First-principles data

| Crystal | Space group | Method | Absorptive part ε_2 of the interband dielectric function averaged from 800 to 2500 nm |
|---|---|---|---|
| Co2RhTe6 | C2/m, monoclinic | DFT-r2SCAN | 23 |
| Y2PtAl6Si4 | R-3m, rhombohedral | DFT-r2SCAN | 18 |
| LaIr2Zn2B | P4/mmm, tetragonal | DFT-r2SCAN | 29 |
| Hf3Ni2Ru | P4/mmm | DFT-r2SCAN | 33 |
| LaNi2Sb2 | P4/nmm, tetragonal | DFT-r2SCAN | 30 |
| HfIn | P2/m, monoclinic | DFT-r2SCAN | 35 |
| FeCoB | Fmmm, orthorhombic | DFT-r2SCAN | 42 |
| Nd2Zn15Ge2 | R-3m, rhombohedral | DFT-r2SCAN | 57 |
| VFe6Co | P4/mmm, tetragonal | DFT-r2SCAN | 37 |
| Sr4Pd4Si | P42/n | DFT-r2SCAN | 31 |
| ScMgSi | I4/mmm | DFT-r2SCAN | 24 |
| Sc2CoAl8 | P4/mmm, tetragonal | DFT-r2SCAN | 27 |
| CaZrCo4P4 | P4/mmm, tetragonal | DFT-r2SCAN | 26 |
| Zr2Pd3Cu2 | C2/m, monoclinic | DFT-r2SCAN | 31 |
| NaTa3N5 | Cmcm, orthorhombic | DFT-r2SCAN | 8.5 |
| Hf5Ru4Ir | P4/mmm, tetragonal | DFT-r2SCAN | 30 |